* SrCdO2 [P4/mmm]: MS-B86bl ΔE_f -1.72 eV per atom
* Ag2CdSnSeSTe2 [Cm]: PET-MAD-S 1.6 (machine-learned potential) ΔE_f -0.34 eV per atom
* Pb2ClF5 [I4mm]: optPBE-vdW ΔE_f -2.00 eV per atom
* Na3In3Se2S4 [C2/m]: PET-OMAD-S (machine-learned potential) ΔE_f -0.86 eV per atom
* SrCu2Se2 [P-3m1]: SevenNet-0 (machine-learned potential) ΔE_f -0.85 eV per atom
* MgBeZn2O4 [I-42m]: SevenNet-l3i5 (machine-learned potential) ΔE_f -2.03 eV per atom
* HfMnRu2 [P4/mmm]: MACE-MPA-0 (machine-learned potential) ΔE_f -0.39 eV per atom
* ordered Zr0.5Ti0.5C [Pmmn]: DFT (r2SCAN) ΔE_f -0.98 eV per atom
* W3Te2S4 [P1]: rVV10 ΔE_f -0.58 eV per atom
* Na2CdF6 [Fm-3m]: PET-MAD-S 1.6 (machine-learned potential) ΔE_f -1.93 eV per atom
* Mg3IrGa3Ge2 [P-62m]: MACE-MPA-0 (machine-learned potential) ΔE_f -0.29 eV per atom
* Ca2Au2AsBi [P3m1]: OFR2 ΔE_f -0.76 eV per atom
* β-NbNO: DFT (PBEsol) ΔE_f -1.87 eV per atom
* NaLiMg2B2N4 [C222]: DFT (PBEsol) ΔE_f -0.82 eV per atom
* WIr2Cu [I4/mmm]: r2SCAN+SOC ΔE_f -0.18 eV per atom
* In4AlGaN6 [Pm]: DFT (r2SCAN) ΔE_f -0.37 eV per atom
* AgAlSnTe2S2 [C2]: DFT (PBEsol) ΔE_f -0.38 eV per atom
* Y2Ag4GaSi3 [Amm2]: MACE-MPA-0 (machine-learned potential) ΔE_f -0.40 eV per atom
* LaCuSb [I41md]: r2SCAN+rVV10+SOC (remark: doubtful: it includes the strain energy of another functional's geometry) ΔE_f -0.90 eV per atom
* BaFe2C2 [I4/mmm]: MS1 ΔE_f 0.14 eV per atom
* Ti6ZnSi [Pm-3]: DFT (PBEsol) ΔE_f -0.33 eV per atom
* LaSc3 [Cmmm]: hybrid DFT (HSE06) ΔE_f 0.10 eV per atom
* ZnPSe [Pmn21]: hybrid DFT (HSE06) (remark: doubtful: it includes the strain energy of another functional's geometry) ΔE_f -0.11 eV per atom
* Cd2Pb2S3Te [R3m]: PET-OMAD-S+D3(BJ) (machine-learned potential) ΔE_f -0.36 eV per atom